DFT results

| Crystal | Symmetry | Method | Mean atomic volume [Å³ per atom] |
|---|---|---|---|
| CuAu-ordered AlGaN2 | - | DFT (LDA) | 10.9 |
| TaNbO5 | #6 | DFT-PBEsol | 13.7 |
| MgZnO2 | #12 | DFT-PBE | 9.9 |
| Ta3Nb3C2As4 | #164 | rSCAN | 15.4 |